Within r2SCAN, Mg₂Rh₂Zn₃ in #12 is found to have a nearest neighbours (Rh–Zn) of 2.57 Å, a nearest neighbours (Zn–Zn) of 2.59 Å and a nearest neighbours (Mg–Rh) of 2.72 Å.
NbFeP in P21/m was studied in r2SCAN, where its nearest neighbours (Fe–P) equals 2.20 Å and its nearest neighbours (Nb–P) equals 2.49 Å.
Within r2SCAN+U, Li₂CdNiF₆ in #146 is found to have a nearest neighbours (Li–F) of 1.91 Å, a nearest neighbours (Ni–F) of 2.01 Å and a nearest neighbours (Cd–F) of 2.18 Å.
Sc₄Pd₁₅Bi in #123 was studied in r2SCAN, where its nearest neighbours (Sc–Pd) equals 2.78 Å, its nearest neighbours (Pd–Pd) equals 2.79 Å and its nearest neighbours (Pd–Bi) equals 2.83 Å.
ZrAuGa₂ in #123 was studied in r2SCAN, where its nearest neighbours (Au–Ga) equals 2.89 Å and its nearest neighbours (Zr–Ga) equals 2.89 Å.
Within r2SCAN+rVV10, Sc₂BiTe in #166 is found to have a nearest neighbours (Sc–Bi) of 2.95 Å and a nearest neighbours (Sc–Te) of 2.97 Å.
CsTmBeSe₃ in #11 was studied in r2SCAN+rVV10, where its nearest neighbours (Be–Se) equals 2.20 Å, its nearest neighbours (Tm–Se) equals 2.77 Å and its nearest neighbours (Cs–Se) equals 3.56 Å.
Ba₂Ru₃B₅ in #5 was studied in r2SCAN, where its nearest neighbours (B–B) equals 1.66 Å, its nearest neighbours (Ru–B) equals 2.01 Å and its nearest neighbours (Ba–B) equals 2.86 Å.
Within r2SCAN, Y₂Cu₅Ga₅ in #47 is found to have a nearest neighbours (Cu–Ga) of 2.46 Å, a nearest neighbours (Ga–Ga) of 2.62 Å and a nearest neighbours (Y–Ga) of 2.92 Å.
Na₂BrF₈ in #12 was studied in r2SCAN, where its nearest neighbours (Br–F) equals 1.86 Å, its nearest neighbours (F–F) equals 2.00 Å and its nearest neighbours (Na–F) equals 2.24 Å.
Within r2SCAN, InRhIrO₆ in #163 is found to have a nearest neighbours (Ir–O) of 1.95 Å, a nearest neighbours (Rh–O) of 1.99 Å and a nearest neighbours (In–O) of 2.18 Å.
Na₂YPaSe₄ in #10 was studied in r2SCAN+rVV10, where its nearest neighbours (Y–Se) equals 2.88 Å, its nearest neighbours (Pa–Se) equals 2.91 Å and its nearest neighbours (Na–Se) equals 2.96 Å.